First-principles data

With DD-PBE0 + transition-state theory with r2SCAN prefactors, we obtain for O interstitial in an amorphous Ga-Zn mixed oxide (Ga:Zn = 2:1 by moles of metal) (per-site values, averaged) (remark: a learned potential made the glass; not checked against measurements; it may sooner change its charge at most sites; a lower hop is often missed) a log10 of the lowest-barrier hop's rate per second (charge 0, the O-O bond passes to another pair of O, at 100 °C) of -7.4, a log10 of the lowest-barrier hop's rate per second (charge 0, the O-O bond passes to another pair of O, at 250 °C) of -1.6 and a log10 of the lowest-barrier hop's rate per second (charge 0, the O-O bond passes to another pair of O, at 400 °C) of 1.7. With optB86b-vdW, we obtain for a bilayer of boron phosphide on WSSe (S-W-Se from the bottom) in AbA Cb stacking (sites lettered from the bottom, anions in capitals, strained to a common lattice) (remark: not checked against measurements) an electrostatic potential step (vacuum above minus below) of 871.8 mV, an interlayer shear mode of rigid layers of 27.4 cm-1 and an interlayer breathing mode of rigid layers of 55.2 cm-1. Calculations on Os on Ge's site in rutile GeO2 in P42/mnm (net spin 2 μB at charge 0 and 1 μB at charge -1) with HISS (remark: this method missed its lab check) yield a transition level above valence band (0/-1) of 4.30 eV and a transition level below conduction band (0/-1) of 0.74 eV. Calculations on Si(OEt)4 adsorbed on bare wurtzite ZnO(10-10) (intact molecule, surface coverage 0.54 nm^-2) with ωB97M-V//r2SCAN+rVV10 (remark: not checked against measurements) yield an adsorption energy (negative if bound) of -2.99 eV. Calculations on an ordered monolayer of the silanetriol C7H10O3Si (O-H* + R-Si(OH)3 → O-Si(OH)2R* + H2O, R = benzyl) on hydroxylated (0001) surface of α-quartz SiO2 (geminal silanols, 9.7 OH/nm²) (2-molecule cell, 3.25 molecules/nm²) with rev-vdW-DF2 (remark: this kind of calculation missed its lab check; the silanes aren't cross-linked) yield a monolayer thickness (from the uncoated surface's top atom to the molecules', not counting H) of 6.5 Å. Calculations on an O atom (neighbours Ga at 1.83 Å (which has 5 O), Ga at 1.93 Å (6 O), Zn at 2.10 Å (4 O), Ga at 2.12 Å (5 O); 3.88 Å from the defect) at an O vacancy (charge +2; the missing O was bonded to 1 In, 1 Ga and 1 Zn; nearest metals Zn at 2.2 Å, In at 2.4 Å, Ga at 2.7 Å, Ga at 3.2 Å and Ga at 3.8 Å) in amorphous InGaZnO_x (In/Ga/Zn molar ratio 1/4/1) (smeared by 1 eV, energy axis anchored to the peak position measured for ZnO) with r2SCAN with half a core hole (remark: such values missed their lab check; a learned potential made the glass) yield an onset of the O K-edge absorption (where the cross-section reaches 0.25 Mb) of 532.83 eV, a centroid of the O K-edge absorption (over 528 to 548 eV) of 539.62 eV, a peak energy of the O K-edge absorption (1st of 3 peaks) of 535.2 eV, a peak energy of the O K-edge absorption (2nd of 3 peaks) of 538.7 eV and a peak energy of the O K-edge absorption (3rd of 3 peaks) of 541.3 eV. With r2SCAN meta-GGA, we obtain for (Be, Si)-codoped w-GaN with Be on 4.17% and Si on 4.17% of cation sites (zero stress, single Ga44Be2Si2N48 SQS, homogeneous polarization switching via the nonpolar h-BN-like phase) (remark: the same calculation in r2SCAN+rVV10 missed its lab check; real films switch at far lower fields) an intrinsic coercive field from the path's steepest slope (forward) of 38.1 MV/cm and an intrinsic coercive field from the path's steepest slope (backward) of 37.6 MV/cm. Calculations on ZrO2, tetragonal, S.G. P42/nmc, 6.25% of cation sites occupied by Sn (Zr30Sn2O64 SQS supercell, one configuration, matched to the polar phase's (111) plane at 0% biaxial strain, own lowest-energy orientation) with HSE06 on r2SCAN+rVV10 geometries (remark: not checked against measurements) yield a computed band gap (counting any defect levels) of 5.72 eV.